Simulation summary

Compound; Space group; System; Method; Remark; Result
wurtzite aluminum nitride; -; complex formed by carbon replacing nitrogen and yttrium replacing aluminum, charge +3, atom: Y with 4 N at 2.15 to 2.95 Å and 1 C at 2.42 Å, part of the defect; PBEsol ΔSCF on r2SCAN geometries; "such values missed their lab check, which had only other elements; an unsure alignment"; Y 3d binding energy minus that of yttrium substituting for aluminum in charge state 0 1.88 eV
ordered Hf₀.₅Zr₀.₅O₂; Pc; complex formed by aluminum replacing zirconium and yttrium replacing zirconium, polar orthorhombic phase, Hf and Zr in alternate (001) planes, charge 0, atom: Y with 7 O at 2.19 to 2.37 Å, part of the defect; HSE06 ΔSCF on r2SCAN geometries; such values missed their lab check, which had only other elements; Y 3d binding energy minus that of yttrium substituting for hafnium in charge state -1 0.35 eV
α-Al2O3; R-3c; Y on Al's site next to a vacancy of O, charge 0, atom: Y with 9 O at 2.08 to 3.04 Å, part of the defect; HSE06 ΔSCF on r2SCAN geometries; such values missed their lab check, which had only other elements; Y 3d binding energy minus that of yttrium substituting for aluminum in charge state 0 -0.22 eV
bixbyite yttrium oxide; -; complex formed by fluorine replacing oxygen and germanium replacing yttrium, charge -2, on the Y site with 6 O at 2.25 to 2.33 Å, atom: Y with 5 O at 2.19 to 2.38 Å and 1 F at 2.20 Å, 2.2 Å from the defect; PBEsol ΔSCF on r2SCAN geometries; "such values missed their lab check, which had only other elements; less sure, as charge may have moved towards the hole"; "Y 3d binding energy shift with respect to the corresponding site in the pristine bulk -0.55 eV; Y 3d core-level shift with respect to the site-averaged pristine bulk value -0.48 eV"
hafnon (hafnium silicate); -; complex formed by phosphorus replacing silicon and yttrium replacing hafnium, charge 0, atom: Y with 8 O at 2.22 to 2.43 Å, part of the defect; HSE06 ΔSCF on r2SCAN geometries; such values missed their lab check, which had only other elements; Y 3d binding energy minus that of yttrium substituting for hafnium in charge state -1 0.49 eV